DFT results

compound; space group; case; method; remark; result
Co2AuS4; I41/amd; -; HSE06; -; density of states within about 0.4 eV of the Fermi level 0.289 states/eV per atom
TaRhP(010) surface; No. 62; 7.5 Å thick film; r²SCAN; -; "mean distance to the nearest neighbour 2.387 Å; distance between the film's outermost nuclei 5.784 Å; shortest distance between two atoms 2.286 Å"
Ca2Y2Au3; No. 166; -; r²SCAN; -; volume 26.2 Å³/atom
wolframite-type GaNbO4(001) surface; -; 4.9 Å thick film; HSE06; -; theoretical smallest direct gap 4.329 eV
Ti2V3C4(001) surface; No. 12; 19.0 Å thick film; r²SCAN; -; theoretical band gap 0.00 eV
Zr3Ni4Si4; Immm; Ti substituting for Zr (12-fold site), 1 in 9; PBEsol; -; density of states within about 0.4 eV of the Fermi level 0.432 states/eV per atom
MnAl3(100) surface; No. 136; 12.4 Å thick film; HSE06; doubtful; work function 3.80 eV
Mn2Fe2Co; No. 160; -; PBEsol; -; "elastic constant C33 637.3 GPa; elastic constant C44 150.4 GPa; Poisson's ratio (Hill average) 0.271; longitudinal speed of sound in a polycrystal 7.594 km/s; transverse speed of sound in a polycrystal 4.257 km/s; elastic Debye temperature 653.5 K"